DFT results

Crystal & Space group & System & Method & Remark & Substitution energy [eV] \\
\hline
Mo4Cr3 & I4/mmm & W substituting for Cr (8-fold site), 1 in 15 & optB88-vdW & doubtful: it includes the strain energy of another functional's geometry & 0.06 \\
PtTe & R$\bar{3}$m & Re$_{\mathrm{Pt}}$ defect, 1/14 substitution & PET-OMat-S (machine-learned potential) & doubtful: it includes the strain energy of another functional's geometry & 2.12 \\
Ba$_{2}$Ag$_{3}$GaAl$_{4}$ & C222 & Ca$_{\mathrm{Ba}}$ defect, 1/6 substitution & PET-OMat-S (machine-learned potential) & - & -0.01 \\
SnGe$_{5}$C$_{2}$ & Cm & N$_{\mathrm{C}}$ defect (next to 2 Ge and 2 Sn), 1/8 substitution & GGA-PBEsol & doubtful: it relaxed to a cell whose proportions differ from the given one's by over 8% & -0.60 \\
Tl$_{2}$GeSe$_{3}$ & P$\bar{1}$ & vanadium substituting for germanium, 1/6 substitution & GGA-PBEsol & - & -0.71 \\
YbNiSb half-Heusler & - & Al$_{\mathrm{Ni}}$ defect, 1/8 substitution & optB88-vdW & doubtful: it includes the strain energy of another functional's geometry & 0.14 \\
Au5Ag & P-6m2 & Zn substituting for Ag, 1 in 4 & HSE06 hybrid DFT & doubtful & -0.41 \\
Y3Sc2Al2N7 & C2/m & O substituting for N (next to 3 Al and 3 Y), 1 in 21 & HSE06 hybrid DFT & doubtful: it includes the strain energy of another functional's geometry & -2.94 \\
FeCu$_{2}$Al$_{4}$ & I4/mmm & Ga$_{\mathrm{Al}}$ defect, 1/20 substitution & GGA-PBEsol & - & 0.21 \\
Zn2SbNi3O8 & R-3m & In substituting for Zn, 1 in 4 & r2SCAN+rVV10 & not the ground state; doubtful: it includes the strain energy of another functional's geometry & -0.24 \\
Cs$_{2}$AcYS$_{4}$ & P2/m & Br$_{\mathrm{S}}$ defect (next to 2 Ac and 1 Y), 1/16 substitution & GGA-PBEsol & - & 0.62 \\
BaPdAg$_{2}$In$_{4}$ & R$\bar{3}$m & Fe$_{\mathrm{Pd}}$ defect, 1/4 substitution & BEEF-vdW & doubtful: it includes the strain energy of another functional's geometry & 1.64 \\